Calculated properties

HSE06 on r2SCAN+rVV10 geometries gives non-polar orthorhombic (Pbcn) Hf0.5Zr0.5O2 (clamped to the polar phase's (011) plane at +3% biaxial strain, in its own lowest orientation, one quasi-random Hf16Zr16O64 cell) (remark: not checked against measurements) a highest occupied energy level vs. that of the ferroelectric Pca2_1 film, aligned on the anions of -0.29 eV and an anion-aligned conduction band edge, with the polar Pca21 film's conduction band edge as zero of 0.01 eV.
HSE06 on r2SCAN+rVV10 geometries predicts that Ba:Hf0.5Zr0.5O2 in the antipolar Pbca phase, 3.12 cation% Ba, with compensating V_O on 1.56% of O sites (-3% biaxial strain relative to the polar phase's (001) plane, lowest-energy orientation for this phase, one Zr16Hf15BaO63 SQS cell) (remark: not checked against measurements) has a highest occupied energy level vs. that of the ferroelectric Pca2_1 film, aligned on the anions of -0.23 eV and an anion-aligned conduction band edge, with the polar Pca21 film's conduction band edge as zero of -0.16 eV.
HSE06 on r2SCAN+rVV10 geometries predicts that Sn-doped m-ZrO2 (P21/c), 6.25 cat% Sn (0% biaxial strain relative to the polar phase's (001) plane, lowest-energy orientation for this phase, one Zr30Sn2O64 SQS cell) (remark: not checked against measurements) has a highest occupied energy level vs. that of the ferroelectric Pca2_1 film, aligned on the anions of -0.07 eV and an anion-aligned conduction band edge, with the polar Pca21 film's conduction band edge as zero of -0.24 eV.
HSE06 on r2SCAN+rVV10 geometries gives strontium-doped ZrO2 in the polar Pca2_1 phase, Sr on 6.25% of cation sites with compensating V_O on 3.12% of O sites (-2% biaxial strain relative to the polar phase's (001) plane, lowest-energy orientation for this phase, one Zr30Sr2O62 SQS cell) (remark: not checked against measurements) a highest occupied energy level vs. that of the ferroelectric Pca2_1 film, aligned on the anions of -0.04 eV and an anion-aligned conduction band edge, with the polar Pca21 film's conduction band edge as zero of -0.07 eV.
HSE06 on r2SCAN+rVV10 geometries gives Er:ZrO2 in the antipolar Pbca phase, 6.25 cation% Er, with compensating V_O on 1.56% of O sites (0% biaxial strain relative to the polar phase's (111) plane, lowest-energy orientation for this phase, one Zr30Er2O63 SQS cell) (remark: not checked against measurements; 4f levels left out) a highest occupied energy level vs. that of the ferroelectric Pca2_1 film, aligned on the anions of -0.11 eV and an anion-aligned conduction band edge, with the polar Pca21 film's conduction band edge as zero of 0.00 eV.
HSE06 on r2SCAN+rVV10 geometries gives Gd-doped tetragonal (P42/nmc) Hf0.5Zr0.5O2 with Gd on 12.5% of cation sites and compensating vacancies on 3.12% of O sites (-2% biaxial strain relative to the polar phase's (111) plane, lowest-energy orientation for this phase, one Hf14Zr14Gd4O62 SQS cell) (remark: not checked against measurements; the tetragonal cell is distorted, and is tetragonal only on average; nearer to cubic than to tetragonal; 4f levels left out) a highest occupied energy level vs. that of the ferroelectric Pca2_1 film, aligned on the anions of -0.04 eV and an anion-aligned conduction band edge, with the polar Pca21 film's conduction band edge as zero of 0.27 eV.
HSE06 on r2SCAN+rVV10 geometries gives yttrium-doped ZrO2, monoclinic P21/c polymorph, 12.5% cation-site substitution, 3.12% of O sites vacant as compensation (+2% biaxial strain relative to the polar phase's (001) plane, lowest-energy orientation for this phase, one Zr28Y4O62 SQS cell) (remark: not checked against measurements; a more distorted form of the stress-free polar phase is lower) a highest occupied energy level vs. that of the ferroelectric Pca2_1 film, aligned on the anions of -0.03 eV and an anion-aligned conduction band edge, with the polar Pca21 film's conduction band edge as zero of 0.11 eV.
HSE06 on r2SCAN+rVV10 geometries predicts that Sc:HfO2 in the antipolar Pbca phase, 6.25 cation% Sc, with compensating V_O on 1.56% of O sites (0% biaxial strain relative to the polar phase's (111) plane, lowest-energy orientation for this phase, one Hf30Sc2O63 SQS cell) (remark: not checked against measurements) has a highest occupied energy level vs. that of the ferroelectric Pca2_1 film, aligned on the anions of -0.11 eV and an anion-aligned conduction band edge, with the polar Pca21 film's conduction band edge as zero of -0.05 eV.
HSE06 on r2SCAN+rVV10 geometries gives polar orthorhombic (Pca21) Hf0.5Zr0.5O2 with N on 3.12% of the anion sites and compensating vacancies on 1.56% of the O sites (clamped to the polar phase's (111) plane at 0% biaxial strain, in its own lowest orientation, one quasi-random Hf16Zr16O61N2 cell) (remark: not checked against measurements) a highest occupied energy level vs. that of the ferroelectric Pca2_1 film, aligned on the anions of 0.00 eV and an anion-aligned conduction band edge, with the polar Pca21 film's conduction band edge as zero of 0.00 eV.
HSE06 on r2SCAN+rVV10 geometries predicts that polar orthorhombic (Pca21) Hf0.5Zr0.5O2 with Be on 3.12% of the cation sites and compensating vacancies on 1.56% of the O sites (clamped to the polar phase's (111) plane at 0% biaxial strain, in its own lowest orientation, one quasi-random Zr16Hf15BeO63 cell) (remark: not checked against measurements) has a highest occupied energy level vs. that of the ferroelectric Pca2_1 film, aligned on the anions of 0.00 eV and an anion-aligned conduction band edge, with the polar Pca21 film's conduction band edge as zero of 0.00 eV.
HSE06 on r2SCAN+rVV10 geometries predicts that Mg-doped tetragonal (P42/nmc) ZrO2 with Mg on 6.25% of cation sites and compensating vacancies on 3.12% of O sites (+2% biaxial strain relative to the polar phase's (001) plane, lowest-energy orientation for this phase, one Zr30Mg2O62 SQS cell) (remark: not checked against measurements; the tetragonal cell is distorted, and is tetragonal only on average) has a highest occupied energy level vs. that of the ferroelectric Pca2_1 film, aligned on the anions of -0.11 eV and an anion-aligned conduction band edge, with the polar Pca21 film's conduction band edge as zero of 0.12 eV.
HSE06 on r2SCAN+rVV10 geometries gives O-deficient t-ZrO2 (P42/nmc) with 1.56% of O sites vacant and uncompensated (clamping: polar-phase (001) plane at -2% biaxial strain, orientation: lowest in energy for this phase, cell: Zr32O63) (remark: not checked against measurements) a highest occupied energy level vs. that of the ferroelectric Pca2_1 film, aligned on the anions of 0.29 eV and an anion-aligned conduction band edge, with the polar Pca21 film's conduction band edge as zero of 0.13 eV.
HSE06 on r2SCAN+rVV10 geometries gives N-doped monoclinic ZrO2 (P21/c) with N on 3.12% of anion sites and charge-compensating vacancies on 1.56% of O sites (clamping: polar-phase (111) plane at -2% biaxial strain, orientation: lowest in energy for this phase, cell: Zr32O61N2) (remark: not checked against measurements; the monoclinic phase is strongly distorted) a highest occupied energy level vs. that of the ferroelectric Pca2_1 film, aligned on the anions of 0.17 eV and an anion-aligned conduction band edge, with the polar Pca21 film's conduction band edge as zero of 0.06 eV.
HSE06 on r2SCAN+rVV10 geometries predicts that erbium-doped HfO2 in the polar Pca2_1 phase, Er on 6.25% of cation sites with compensating V_O on 1.56% of O sites (+2% biaxial strain relative to the polar phase's (001) plane, lowest-energy orientation for this phase, one Hf30Er2O63 SQS cell) (remark: not checked against measurements; 4f levels left out) has a highest occupied energy level vs. that of the ferroelectric Pca2_1 film, aligned on the anions of -0.02 eV and an anion-aligned conduction band edge, with the polar Pca21 film's conduction band edge as zero of 0.04 eV.
HSE06 on r2SCAN+rVV10 geometries predicts that strontium-doped Hf0.5Zr0.5O2, monoclinic P21/c polymorph, 3.12% cation-site substitution, 1.56% of O sites vacant as compensation (+1% biaxial strain relative to the polar phase's (001) plane, lowest-energy orientation for this phase, one Zr16Hf15SrO63 SQS cell) (remark: not checked against measurements) has a highest occupied energy level vs. that of the ferroelectric Pca2_1 film, aligned on the anions of -0.03 eV and an anion-aligned conduction band edge, with the polar Pca21 film's conduction band edge as zero of 0.22 eV.
HSE06 on r2SCAN+rVV10 geometries gives antipolar o-HfO2 (Pbca) with 6.25% of cation sites occupied by La and 6.25% by Ta (0% biaxial strain relative to the polar phase's (001) plane, lowest-energy orientation for this phase, one Hf28La2Ta2O64 SQS cell) (remark: not checked against measurements) a highest occupied energy level vs. that of the ferroelectric Pca2_1 film, aligned on the anions of -0.02 eV and an anion-aligned conduction band edge, with the polar Pca21 film's conduction band edge as zero of -0.09 eV.